Simulation summary

r2SCAN+rVV10 gives Fe2 cluster on Cu(111) (lowest-lying isomer found, unreacted with the support) (remark: this method missed its lab check) a binding energy per atom relative to isolated adatoms (positive = bound) of 0.17 eV, an E_detach (one atom to an isolated adatom) of 0.34 eV, an E_f/atom, referenced to the bulk metal of 1.70 eV and an E_b = (E_slab + n E_atom − E_cluster/slab)/n of 3.19 eV. DFT-r2SCAN gives NaCl-type AlN with 12.5% Be and 12.5% Sn substitution on the cation sublattice (0 GPa, Al36Be6Sn6N48 quasirandom supercell, single configuration) (remark: the same calculation in HSE06 missed its lab check) a calculated band gap (counting any defect levels) of 3.8 eV. r2SCAN+rVV10 gives the band of the up-and-down vibration of H bonded to three Ru (mixed with the in-plane vibration of H bonded to three Ru; one mode per cell) at the reacting site before the step SiH3* → SiH2* + H* (earlier: SiH4 dissociates at its bond to H) on bare (0001)-oriented Ru (supercell cross-section 1.0 nm²) (remark: such values missed their lab check in r2SCAN+rVV10; other bonds also changed, which the equation doesn't show) an ω_harm of 1305 1/cm and a harmonic vibrational frequency upon H-to-D isotopic substitution of 926 1/cm. ωB97M-V//r2SCAN+rVV10 gives the reaction Zr* + 4 F* + 2 iPrOH(g) → ZrF2(OiPr)2(g) + 2 HF(g) at the added Zr atom (originally bonded to 6 F) on β-ZrF4(100) + 1 ZrF4 unit (1.54 nm^2 surface supercell) (remark: r2SCAN+rVV10 missed its lab check on which materials etch) an energy change of the overall reaction per etched atom of 2.76 eV. r2SCAN+rVV10 predicts that the reaction CH4(g) → CH3* + H* (dissociative adsorption; CH3 goes to the In rest atom and H to the In adatom) at an adatom and the nearest rest atom (bare In and bare In) on clean InN(0001) with a 2×2 In-adatom reconstruction (periodic surface cell, 1.30 nm²) has a QTAIM (Bader) charge of the reacting C atom at the transition state of -0.40 e and a QTAIM (Bader) charge of the reacting H atom at the transition state of -0.09 e. a mean-field microkinetic model on RPBE//rev-vdW-DF2 (worse than guessing on published processes) gives thermal ALD of W on W(110) from W(CO)6, then (CH3)3CNH2 (doses: 10 Pa for 2 s then 100 Pa for 10 s, with 5 s purges) (remark: this model missed its lab check; the model has no sink for the precursor's carbon, so any that stays limits growth; no growth of W; that may be false, as this functional puts deposition too far uphill) a net GPC (W, 100 °C) of 0.00 atoms/nm², a net GPC (W, 200 °C) of 0.00 atoms/nm² and a net GPC (W, 300 °C) of 0.00 atoms/nm². DFT-r2SCAN predicts that an In atom (neighbours O at 2.04, 2.09, 2.15 and 2.38 Å; H at 1.80 Å; nearest metal In at 3.29 Å; 1.68 Å from the defect) at an O vacancy holding one H (charge +1; as H on metal; the missing O was bonded to 3 In; nearest metals In at 1.7 Å, In at 2.0 Å, In at 3.3 Å, Zn at 3.5 Å and In at 3.6 Å) in amorphous indium zinc oxide with an atomic In:Zn ratio of 2:1 (remark: not checked against measurements; a learned potential made the glass; includes a lasting rearrangement of the glass; without the cell's charged background, about 0.2 eV higher per unit of positive charge; with the core hole its sign may differ) has an initial-state In 1s binding energy relative to the average for indium in the defect-free film of 0.06 eV and an initial-state ΔBE(In 1s) vs. the same atom without the defect of 0.29 eV. DFT-r2SCAN predicts that Cu-doped Ir(111)/bcc Ta(110) coincidence interface (solute at the most open Ir position (substitutional), 0.77 nm² per solute, 6:5 matched surface cells, 19.5° in-plane twist, 0.8% and -1.3% strain on Ta) (remark: not checked against measurements; an idealized interface, with no sites tried inside the Ta) has a solute segregation energy, referenced to a substitutional site in bulk Ir (negative values favour segregation) of 0.13 eV. detailed balance with unit sticking on rev-vdW-DF2 predicts that cyclo[CH2CH2CH2CH2CH2]* on Al/Cu-terminated η2 CuAl (001) (cell axes b < c < a) (remark: this method missed its lab check on binding energies) has a lg(k_des/s⁻¹) at T = 200 °C of 11.5, a lg(k_des/s⁻¹) at T = 300 °C of 12.1 and a lg(k_des/s⁻¹) at T = 400 °C of 12.5. rev-vdW-DF2 gives NH_ads + O_ads -> OH_ads + N_ads on Ti5Si3(0001) (mixed Si/Ti-terminated) (remark: the program warned about an electronic state; a much lower path may exist) a N-H bond length in the transition state (breaking bond) of 1.41 Å, a H–O distance in the transition state, forming bond of 1.16 Å, an imaginary frequency of the transition state (magnitude, rigid slab) of 1079 1/cm, a q_ads(TS), net Bader charge of -2.50 e and a ΔZPE‡ (forward) of -0.10 eV. DFT-HSE06 gives W on B's site in Al7BN8 (space group Cm) (an ordered alloy) a q_max (stable charge states) of 3 e. r2SCAN+rVV10 gives the band of the Si-O stretch of OH bonded to Si (mixed with the motion of the slab's own bonds; bend of OH bonded to Si; 2 modes per cell) at the reacting site before the step O-SiMe3* + GaMe3 → O-GaMe2* + SiMe4 (earlier: SiMe3(NMe2) binds at O-H and loses NMe2 as HNMe2) on hydroxylated α-cristobalite SiO2(101) (single silanols, 4.9 OH/nm²) (supercell cross-section 1.6 nm²) (remark: not checked against measurements) an IR intensity per cell with the field normal to the surface of 7.7 km/mol. HSE06 on r2SCAN geometries predicts that a Zn atom (bonded to 5 O; 3.72 Å from the defect) at an O vacancy (charge 0; the missing O was bonded to 2 In and 1 Zn; nearest metals In at 1.8 Å, Zn at 2.0 Å, In at 2.1 Å, In at 3.5 Å and Ga at 3.5 Å) in amorphous In-Ga-Zn oxide (In:Ga:Zn = 4:2:3) (remark: such values missed their lab check; a learned potential made the glass) has a QCC C_Q for Zn-67 of 21.5 MHz. LAK on r2SCAN geometries predicts that an O atom (bonded to 3 Ga; 3.30 Å from the defect) at an O vacancy (charge +2; the missing O was bonded to 3 Ga; nearest metals Ga at 2.0 Å, Ga at 2.2 Å, Ga at 2.3 Å, Ga at 3.2 Å and In at 3.5 Å) in amorphous indium gallium oxide with an atomic In:Ga ratio of 1:1 (remark: such values missed their lab check; a learned potential made the glass) has a ¹⁷O quadrupolar coupling constant C_Q of 6.25 MHz. r2SCAN on r2SCAN+rVV10 geometries predicts that a Cl atom (bonded to Si, and to Ir of the surface) of intact adsorbed SiMe2Cl2 on Ir(111)-(2×2)-O (θ = 1/4, fcc sites) (adsorbed at an areal density of 0.98/nm²) (remark: at best metastable, as a reacted form is lower) has a Bader atomic charge q(Cl) in the electronic ground state of -0.66 e, a final-state partial charge on Cl from Bader analysis, including the charge of the core hole of -0.07 e and a screening electrons gained by the adsorbate with the core hole (Bader count, which overstates charge transfer) of 0.35. G0W0@ωB97X-D3(BJ)//ωB97X-D3(BJ) gives gaseous In(NCO) (name: (isocyanato)indium) (remark: not checked against measurements) a binding energy of occupied level 2 counted down from the HOMO, degenerate levels counted once of 10.2 eV, a binding energy of occupied level 3 counted down from the HOMO, degenerate levels counted once of 10.8 eV, a binding energy of occupied level 4 counted down from the HOMO, degenerate levels counted once of 14.8 eV, a binding energy of occupied level 5 counted down from the HOMO, degenerate levels counted once of 15.6 eV, a binding energy of occupied level 6 counted down from the HOMO, degenerate levels counted once of 16.7 eV and a binding energy of occupied level 7 counted down from the HOMO, degenerate levels counted once of 25.1 eV.